First-principles data

crystal & space group & system & method & remark & result \\
\hline
TiNb5Mo4Co2 & I4mm & - & HISS & - & DOS near EF (about ±0.4 eV) 0.565 states/eV per atom \\
GeSi8C & Cm & - & GFN1-xTB (tight binding) & - & DOS near EF (about ±0.4 eV) 0.107 states/eV per atom \\
Hf3 S8 Zr1 & #166 & 2D sheet, thickness 1 layer & N12-SX & - & calculated minimum direct band gap 2.148 eV \\
Se1 Si2 & - & neutral missing Si atom (next to 4 Si) in a sheet, periodic cell with 24 atoms & DFT-HSE06 & - & calculated largest eigenvalue gap in the neighborhood of the Fermi level 0.881 eV; calculated energy separation between the highest filled and lowest empty states 0.881 eV \\
Ga2 Mg4 Sr1 & #65 & - & optB88-vdW & doubtful: it includes the strain energy of another functional's geometry & formation energy per atom -0.27 eV/atom \\
double perovskite Ca₂FeOsO₆ & #14 & - & HISS & - & maximum site-projected spin moment 4.229 Bohr magnetons \\
K1 Li1 S1 & #129 & (100)-oriented surface, d_slab = 17.1 Å & TM & - & ionisation energy 4.14 eV \\
half-Heusler VCoGe & - & P substituting for Ge, 1 out of 8 & PET-OMat-S (machine-learned potential) & - & ΔE_sub -0.89 eV \\
Be1 Hg4 Se5 & #82 & - & WC & - & calculated energy separation between the highest filled and lowest empty states 0.000 eV \\
Ir2 Ti1 & #12 & - & DFT-HSE06 & - & DOS near EF (about ±0.4 eV) 0.363 states/eV per atom \\
YbH2O2Cl & P21/m & - & DFT-r2SCAN & - & shortest interatomic distance 0.969 Å \\
MnNb2S4Se2 & P3m1 & Hf substituting for Nb (site 2 of 2), 1 in 8 & rVV10 & not the ground state & cell length a 3.412 Å; unit-cell parameter c 18.76 Å; average nearest-neighbor distance at the 6-coordinate dopant site 2.559 Å; atomic volume change ΔΩ/Ω0 1.112 % \\
Po2 S1 Se1 Zn4 & #121 & - & TASK & - & calculated VBM–CBM gap 1.40 eV \\
Ni4 Ti3 & #148 & Fe substituting for Ni (8-fold site), 1 out of 16 & DFT-r2SCAN & - & cell length a 11.12 Å; unit-cell parameter c 5.016 Å; average nearest-neighbor distance at the 8-coordinate dopant site 2.484 Å; atomic volume change ΔΩ/Ω0 -0.394 % \\
C2 Mg1 & #136 & (110)-oriented surface, d_slab = 13.9 Å & DFT-HSE06 & - & average nearest-neighbor distance ⟨dNN⟩ 1.547 Å; slab thickness d between the centres of the outermost atoms 12.36 Å; shortest interatomic distance 1.242 Å \\
Mg2 Pb3 S1 Se3 Te1 & #44 & - & SCAN+rVV10 & - & median photon energy of the optical transitions 3.120 eV \\
Al2 In3 Sb5 & #160 & (112̄0)-oriented surface, d_slab = 4.5 Å & DFT-PBEsol & - & ionisation energy 4.96 eV \\
As1 Au1 Bi1 Pd1 Sr1 & #129 & - & DFT-HSE06 & - & average volume per atom 24.0 A^3/atom \\
Nb2 S8 Ta1 W1 & #160 & - & GFN1-xTB (tight binding) & doubtful: it relaxed to a cell whose proportions differ from the given one's by over 8% & DOS near EF (about ±0.4 eV) 0.683 states/eV per atom \\
Rb2GeAs2 & Ibam & - & DFT-r2SCAN & - & cell length a 7.326 Å; b-axis length 13.96 Å; unit-cell parameter c 6.608 Å \\
LaAuGaAl2 & Imm2 & (100) surface, 8.6 Å film & DFT-r2SCAN & - & work function 4.04 eV \\
Li-aegirine (LiFeSi₂O₆) & #15 & - & r²SCAN+rVV10 & not the ground state & maximum site-projected spin moment 4.050 Bohr magnetons \\
Al2 La3 Mg1 & #164 & - & r²SCAN+SOC & - & DOS near EF (about ±0.4 eV) 0.689 states/eV per atom \\
Ti2WP2 & P4/mbm & - & PET-OMAD-S (machine-learned potential) & - & polycrystalline shear modulus in the Voigt-Reuss-Hill approximation 101.2 GPa; VRH-averaged elastic modulus E 256.6 GPa; c11 305.6 GPa; c12 127.1 GPa; c13 128.4 GPa; c33 274.2 GPa \\